Ba₂AuSb₂ (barium gold antimonide) in C2/m by r2SCAN+rVV10 => real part of the dielectric function at 633 nm 9.1, imaginary part of the dielectric constant at a wavelength of 633 nm 16
Ca2LaPt2 in P21/m by r2SCAN => real part of the dielectric function at 633 nm -3.4, imaginary part of the dielectric constant at a wavelength of 633 nm 12
V₁₂RuGe₃ (vanadium ruthenium germanide) in Pmmm by r2SCAN => real part of the dielectric function at 633 nm -5.6, imaginary part of the dielectric constant at a wavelength of 633 nm 29
CaNiAg in Imma by r2SCAN => real part of the dielectric function at 633 nm -3.7, imaginary part of the dielectric constant at a wavelength of 633 nm 17